Computed values

compound; system; method; remark; result
H–Si(100)(2×1) with one Si–H bond per dimer atom; "band of the rock of CH2 bonded to C and N (mixed with the rock of CH3 bonded to C; one mode per cell) at the reacting site after the step Si-H* + Hf(NEtMe)4 → Si-NEtMe* + HfH(NEtMe)3, 1.2 nm² cell"; rev-vdW-DF2; the product may have lower forms; harmonic frequency ω 776 1/cm
(101)-oriented alpha-cristobalite SiO2 with 4.9 Q3 Si-OH surface sites per nm²; "band of the O-H stretch of weakly hydrogen-bonded OH bonded to Si (the higher in wavenumber of 2 such; 2 modes per cell) at the reacting site before the step O-HfCl3* + N2H4 → O-HfCl2(NHNH2)* + HCl (earlier: HfCl4 binds at O-H and loses Cl as HCl), 1.6 nm² cell"; r2SCAN+rVV10; such values missed their lab check in r2SCAN+rVV10; "intensity-weighted harmonic frequency ΣI_iω_i/ΣI_i 3780 1/cm; harmonic frequency of the deuterated isotopologue (D replacing H) 2754 1/cm"